DFT results

We ran PET-OMAD-S (machine-learned potential) on SnInTlMgS₄ (space group I222) and found that its highest zone-centre vibration of the computed cell is 362.7 cm⁻¹.

We ran DFT (PBEsol) on ZnO (space group F-43m) (remark: doubtful: two programs disagree under PBEsol) and found that its mean lattice thermal conductivity at 300 K with a single isotope of each element is 60.66 W/(m K).